DFT (LDA) run on 1T-TiSe2, (0001)-plane biaxial strain: -1.5% finished: density of states within about 0.2 eV of the Fermi level = 0.337 states/eV per atom, mean Fermi velocity = 4.550 10⁵ m/s, energy relative to the unstrained cell = 4.224 meV/atom, mean in-plane stress, positive in tension = -2.258 GPa
DFT-PBEsol run on Pb2HfTiO6 (P4/mmm) (remark: without LO-TO splitting) finished: highest zone-center phonon = 751 cm⁻¹
DFT-PBE run on WRu (P4/mmm) finished: lowest optical phonon at the zone centre (negative if imaginary) = 138.1 cm⁻¹
DFT-PBEsol run on Mg3FeSi2O8 (Pmc21), +2.25% [010] uniaxial strain finished: largest spin moment on one atom = 3.572 μB, energy relative to the unstrained cell = 3.925 meV/atom, uniaxial stress, positive in tension = 5.556 GPa
PBE0 run on ordered Ba0.5Sr0.5ZrO3 (P4/mmm) finished: calculated band gap = 5.52 eV
DFT-PBEsol run on CdCr2Te4 (Fd-3m) finished: formation energy = -0.19 eV per atom
DFT (LDA) run on ZrCo6Ge6 (P6/mmm), +2% biaxial strain in the (0001) plane finished: calculated band gap = 0.00 eV
DFT (r2SCAN) run on Ga2InP3 (P3m1), -2.25% biaxial strain in (0001), no Poisson relaxation finished: electron effective mass = 0.35 electron masses